DFT results

Crystal & Space group & System & Theory & Cell parameter a [Å] & Lattice constant b [Å] & c-axis lattice parameter [Å] & Mean dopant-site bond length (CN = 4) [Å] & Relative change in volume per atom [%] \\
\hline
HgZn$_2$Te$_3$ (mercury zinc telluride) & No. 6 & substitutional Sb on the Zn site ($\mathrm{Sb_{Zn}}$) (site 4 of 4), substituted fraction x = 1/8 & r2SCAN & 7.831 & 4.484 & 10.96 & 3.001 & 4.292 \\